crystal, case, theory, mean Born effective charge of Nb [e], mean Born effective charge of Hf [e], mean Born effective charge of Zr [e], mean Born effective charge of Ba [e], mean Born effective charge of O [e]
cation-codoped polar orthorhombic Hf0.5Zr0.5O2 containing Ba (6.25% of cation sites) and Nb (12.5% of cation sites), "fully relaxed, single Hf13Zr13Nb4Ba2O64 SQS", r2SCAN+rVV10, 6.18, 5.33, 5.37, 2.89, -2.65